DFT results

compound & space group & theory & remark & result \\
\hline
tetragonal Ta$_2$Ti$_2$Ru & I4/mmm, tetragonal & MACE-MPA-0 (machine-learned potential) & - & C$_{44}$ 63.95 GPa; isotropic Poisson ratio (VRH) 0.328; aggregate compressional wave velocity V$_P$ 4.466 km s⁻¹; transverse elastic wave velocity in the polycrystal 2.261 km s⁻¹; θ$_D$ from the mean sound velocity 295.4 K \\
tetragonal Cd$_2$PAt & I$\bar{4}$2d, tetragonal & PET-MAD-S 1.6+D3(BJ) (machine-learned potential) & - & C$_{44}$ 13.39 GPa; isotropic Poisson ratio (VRH) 0.369; aggregate compressional wave velocity V$_P$ 2.888 km s⁻¹; transverse elastic wave velocity in the polycrystal 1.317 km s⁻¹; θ$_D$ from the mean sound velocity 138.3 K \\
CaYCuGa & F-43m & HSEsol & - & C$_{44}$ 47.87 GPa; isotropic Poisson ratio (VRH) 0.265; aggregate compressional wave velocity V$_P$ 4.550 km s⁻¹; transverse elastic wave velocity in the polycrystal 2.574 km s⁻¹; θ$_D$ from the mean sound velocity 304.0 K \\
ScSbCr2O6 & R3 & PET-OMat-S (machine-learned potential) & not the ground state & C$_{44}$ 87.15 GPa; isotropic Poisson ratio (VRH) 0.285; aggregate compressional wave velocity V$_P$ 6.801 km s⁻¹; transverse elastic wave velocity in the polycrystal 3.731 km s⁻¹; θ$_D$ from the mean sound velocity 546.7 K \\
trigonal RbCdIrCl$_6$ & P312, trigonal & PBEsol & - & C$_{44}$ 6.76 GPa; isotropic Poisson ratio (VRH) 0.321; aggregate compressional wave velocity V$_P$ 2.725 km s⁻¹; transverse elastic wave velocity in the polycrystal 1.398 km s⁻¹; θ$_D$ from the mean sound velocity 151.3 K \\
cubic TiFe$_4$Pd & F$\bar{4}$3m, cubic & PBEsol & doubtful & C$_{44}$ 125.2 GPa; largest atomic spin magnetic moment 1.808 Bohr magnetons; isotropic Poisson ratio (VRH) 0.257; aggregate compressional wave velocity V$_P$ 6.061 km s⁻¹; transverse elastic wave velocity in the polycrystal 3.466 km s⁻¹; θ$_D$ from the mean sound velocity 499.1 K \\
tetragonal Cu$_2$AuIn & P4/mmm, tetragonal & MACE-MPA-0 (machine-learned potential) & - & C$_{44}$ 46.08 GPa; isotropic Poisson ratio (VRH) 0.372; aggregate compressional wave velocity V$_P$ 3.636 km s⁻¹; transverse elastic wave velocity in the polycrystal 1.642 km s⁻¹; θ$_D$ from the mean sound velocity 219.4 K \\
tetragonal RbKMgH$_4$ & I4mm, tetragonal & PET-OMAD-S (machine-learned potential) & - & C$_{44}$ 9.49 GPa; isotropic Poisson ratio (VRH) 0.194; aggregate compressional wave velocity V$_P$ 4.278 km s⁻¹; transverse elastic wave velocity in the polycrystal 2.635 km s⁻¹; θ$_D$ from the mean sound velocity 342.5 K \\
trigonal Cd$_6$S$_5$Te & P3m1, trigonal & PBEsol & - & C$_{44}$ 13.28 GPa; isotropic Poisson ratio (VRH) 0.373; aggregate compressional wave velocity V$_P$ 3.889 km s⁻¹; transverse elastic wave velocity in the polycrystal 1.751 km s⁻¹; θ$_D$ from the mean sound velocity 198.1 K \\
rhombohedral Co$_3$Al$_2$ & R$\bar{3}$m, rhombohedral & MACE-MPA-0 (machine-learned potential) & - & C$_{44}$ 28.39 GPa; isotropic Poisson ratio (VRH) 0.359; aggregate compressional wave velocity V$_P$ 5.528 km s⁻¹; transverse elastic wave velocity in the polycrystal 2.591 km s⁻¹; θ$_D$ from the mean sound velocity 372.1 K \\
rhombohedral CaLa$_2$SnO$_6$ & R3, rhombohedral & MACE-MPA-0 (machine-learned potential) & - & C$_{44}$ 51.60 GPa; isotropic Poisson ratio (VRH) 0.279; aggregate compressional wave velocity V$_P$ 5.342 km s⁻¹; transverse elastic wave velocity in the polycrystal 2.960 km s⁻¹; θ$_D$ from the mean sound velocity 396.1 K \\
TaMo2N3 & R32 & PET-OMat-S (machine-learned potential) & - & C$_{44}$ 160.4 GPa; isotropic Poisson ratio (VRH) 0.287; aggregate compressional wave velocity V$_P$ 7.392 km s⁻¹; transverse elastic wave velocity in the polycrystal 4.041 km s⁻¹; θ$_D$ from the mean sound velocity 614.2 K \\